{"formula": "Al2SeS", "sg": "P3m1", "case": "P3m1 order with 33% unlike pairs", "xc": "r2SCAN+D4", "remark": "doubtful: it includes the strain energy of another functional's geometry", "ΔE_f [eV per atom]": -0.92}